Calculated properties

- La$_{2}$Pt$_{3}$CuSi$_{4}$ (No. 115): r2SCAN shear modulus 65 GPa, Young's modulus of elasticity 169 GPa